DFT results

[r2SCAN+rVV10] KVH2Cl8 [P-1, No. 2] (remark: without LO-TO splitting): highest-frequency Γ mode without LO–TO splitting = 2581 cm⁻¹
[r2SCAN+U] 6H-perovskite Ba3CoSb2O9 (remark: without LO-TO splitting): highest-frequency Γ mode without LO–TO splitting = 756 cm⁻¹
[r2SCAN+U] Ta3VO8 [Cm] (remark: has imaginary modes; without LO-TO splitting): highest-frequency Γ mode without LO–TO splitting = 891 cm⁻¹
[r²SCAN] Nb3P6TeO24 [R3, No. 146] (remark: has imaginary modes; without LO-TO splitting): highest-frequency Γ mode without LO–TO splitting = 1202 cm⁻¹
[r²SCAN] chalcopyrite NaPN2 [I-42d] (remark: without LO-TO splitting): highest-frequency Γ mode without LO–TO splitting = 1110 cm⁻¹
[r2SCAN+rVV10] W2N3 [P63/mmc, No. 194] (remark: has imaginary modes; without LO-TO splitting): highest-frequency Γ mode without LO–TO splitting = 713 cm⁻¹
[r2SCAN+U] Co2(OH)3Cl [C2/m, No. 12] (remark: without LO-TO splitting): highest-frequency Γ mode without LO–TO splitting = 3722 cm⁻¹
[r2SCAN+rVV10] Nb2Te3 [C2/m] (remark: without LO-TO splitting): highest-frequency Γ mode without LO–TO splitting = 247 cm⁻¹
[r2SCAN+rVV10] Cs2SnI6 [Fm-3m] (remark: without LO-TO splitting): highest-frequency Γ mode without LO–TO splitting = 162 cm⁻¹
[r2SCAN+rVV10] Rb4CdBr6 [R-3c, No. 167] (remark: without LO-TO splitting): highest-frequency Γ mode without LO–TO splitting = 138 cm⁻¹
[r²SCAN] Ba2SrUO6 [R-3, No. 148] (remark: has imaginary modes; without LO-TO splitting): highest-frequency Γ mode without LO–TO splitting = 722 cm⁻¹
[r²SCAN] Mg6Se5S [C2/m, No. 12] (remark: without LO-TO splitting): highest-frequency Γ mode without LO–TO splitting = 339 cm⁻¹
[r2SCAN+rVV10] Rb2Ga2P2S9 [Pmn21, No. 31] (remark: without LO-TO splitting): highest-frequency Γ mode without LO–TO splitting = 651 cm⁻¹
[r2SCAN+rVV10] C12H8CdN10S2 [Aea2] (remark: without LO-TO splitting): highest-frequency Γ mode without LO–TO splitting = 3261 cm⁻¹
[r²SCAN] SnPO4 [C2/m] (remark: has imaginary modes; without LO-TO splitting): highest-frequency Γ mode without LO–TO splitting = 1185 cm⁻¹
[r2SCAN+rVV10] In2S5 [Cc, No. 9] (remark: without LO-TO splitting): highest-frequency Γ mode without LO–TO splitting = 468 cm⁻¹
[r²SCAN] Nowotny–Juza LiMgAs (remark: without LO-TO splitting): highest-frequency Γ mode without LO–TO splitting = 327 cm⁻¹
[r2SCAN+U] Mn3Fe(PO4)4 [Pm, No. 6] (remark: without LO-TO splitting): highest-frequency Γ mode without LO–TO splitting = 1195 cm⁻¹
[r²SCAN] EuBi2S4 [Pnma, No. 62] (remark: without LO-TO splitting): highest-frequency Γ mode without LO–TO splitting = 292 cm⁻¹
[r2SCAN+U] LaCu3Co4O12 [Im-3, No. 204] (remark: without LO-TO splitting): highest-frequency Γ mode without LO–TO splitting = 677 cm⁻¹
[r2SCAN+rVV10] AgInSeS [I212121, No. 24] (remark: without LO-TO splitting): highest-frequency Γ mode without LO–TO splitting = 314 cm⁻¹
[r²SCAN] CaGd2O4 [Pnma, No. 62] (remark: without LO-TO splitting): highest-frequency Γ mode without LO–TO splitting = 620 cm⁻¹
[r2SCAN+rVV10] KLaGeSe4 [P21] (remark: without LO-TO splitting): highest-frequency Γ mode without LO–TO splitting = 303 cm⁻¹
[r²SCAN] Sr2InTaO6 [I4/m] (remark: has imaginary modes; without LO-TO splitting): highest-frequency Γ mode without LO–TO splitting = 830 cm⁻¹